Calculated properties

rev-vdW-DF2 predicts that F2I2Pt3RhSe4 in P1, no. 1 has a volume of 24.2 A^3/atom.

DFT-r2SCAN gives CsGe2Ir5Sc in P4/mmm, no. 123 a volume of 20.4 A^3/atom.

DFT-r2SCAN gives GeTi2 in P6_3/mmc, no. 194 a volume of 15.6 A^3/atom.

DFT-r2SCAN gives Al5BiLa12Mg3Se27 in P1, no. 1 a volume of 26.6 A^3/atom.